DFT results

monolayer BiOCl stacked on monolayer HgI2 by r²SCAN+rVV10 => interface binding energy 8.72 meV/Å^2, separation between the two sheets 3.49 angstrom, interface dipole -0.0196 eV
PbI2 on PtSTe by r²SCAN+rVV10 => interface binding energy 10.7 meV/Å^2, separation between the two sheets 3.84 angstrom, interface dipole -0.0354 eV
monolayer SnS stacked on monolayer ZrSSe by r²SCAN+rVV10 => interface binding energy 18.0 meV/Å^2, separation between the two sheets 3.28 angstrom, interface dipole -0.355 eV
monolayer MoS2 stacked on monolayer BiTeI by r²SCAN+rVV10 => interface binding energy 13.4 meV/Å^2, separation between the two sheets 3.55 angstrom, interface dipole 0.0696 eV
monolayer GeBi2Te4 stacked on monolayer BiTeCl by r²SCAN+rVV10 (remark: unreliable, as it has next to no gap) => interface binding energy 10.9 meV/Å^2, separation between the two sheets 3.44 angstrom, interface dipole -0.0665 eV
monolayer PtSeTe stacked on monolayer MoTe2 by r²SCAN+rVV10 => interface binding energy 15.7 meV/Å^2, separation between the two sheets 3.86 angstrom, interface dipole 0.0624 eV
monolayer TiNBr stacked on monolayer SnS2 by r²SCAN+rVV10 => interface binding energy 11.4 meV/Å^2, separation between the two sheets 3.43 angstrom, interface dipole -0.0219 eV
SrFI on MoSi2N4 by r²SCAN+rVV10 => interface binding energy 13.3 meV/Å^2, separation between the two sheets 3.58 angstrom, interface dipole 0.0403 eV
WSeS on ZrSe2 by r²SCAN+rVV10 => interface binding energy 15.6 meV/Å^2, separation between the two sheets 3.39 angstrom, interface dipole -0.0496 eV
monolayer LaOCl stacked on monolayer ZrSeS by r²SCAN+rVV10 => interface binding energy 11.3 meV/Å^2, separation between the two sheets 3.27 angstrom, interface dipole -0.0727 eV
PtTe2 on WSeS by r²SCAN+rVV10 => interface binding energy 15.8 meV/Å^2, separation between the two sheets 3.59 angstrom, interface dipole -0.0834 eV
monolayer LaOBr stacked on monolayer HfS3 by r²SCAN+rVV10 => interface binding energy 12.9 meV/Å^2, separation between the two sheets 3.44 angstrom, interface dipole -0.0146 eV
monolayer ZrSeS stacked on monolayer HfSe2 by r²SCAN+rVV10 => interface binding energy 13.6 meV/Å^2, separation between the two sheets 3.36 angstrom, interface dipole 0.0242 eV
monolayer GaS stacked on monolayer Sb2Te3 by r²SCAN+rVV10 => interface binding energy 13.3 meV/Å^2, separation between the two sheets 3.61 angstrom, interface dipole 0.00129 eV
monolayer CdBr2 stacked on monolayer BiITe by r²SCAN+rVV10 => interface binding energy 9.88 meV/Å^2, separation between the two sheets 3.63 angstrom, interface dipole -0.0200 eV
monolayer GaTe stacked on monolayer GeH by r²SCAN+rVV10 => interface binding energy 8.08 meV/Å^2, separation between the two sheets 2.83 angstrom, interface dipole -0.0257 eV
antimonene on ZrNCl by r²SCAN+rVV10 => interface binding energy 10.6 meV/Å^2, separation between the two sheets 3.63 angstrom, interface dipole 0.118 eV
monolayer TiNBr stacked on monolayer MoSi2N4 by r²SCAN+rVV10 (remark: unreliable, as it has next to no gap) => interface binding energy 15.5 meV/Å^2, separation between the two sheets 3.35 angstrom, interface dipole 0.231 eV
monolayer YOI stacked on monolayer BiOBr by r²SCAN+rVV10 => interface binding energy 10.6 meV/Å^2, separation between the two sheets 3.70 angstrom, interface dipole 0.00174 eV
monolayer GaS stacked on monolayer MoS2 by r²SCAN+rVV10 => interface binding energy 15.0 meV/Å^2, separation between the two sheets 3.42 angstrom, interface dipole -0.0615 eV
LaOCl on MgPSe3 by r²SCAN+rVV10 => interface binding energy 10.6 meV/Å^2, separation between the two sheets 3.55 angstrom, interface dipole -0.0250 eV
monolayer PtSeS stacked on monolayer GaSe by r²SCAN+rVV10 => interface binding energy 13.4 meV/Å^2, separation between the two sheets 3.43 angstrom, interface dipole 0.148 eV
monolayer MoSTe stacked on monolayer Mo0.75W0.25S2 by r²SCAN+rVV10 => interface binding energy 17.9 meV/Å^2, separation between the two sheets 3.73 angstrom, interface dipole -0.113 eV
monolayer MgCl2 stacked on monolayer antimonene by r²SCAN+rVV10 => interface binding energy 8.37 meV/Å^2, separation between the two sheets 3.91 angstrom, interface dipole -0.0914 eV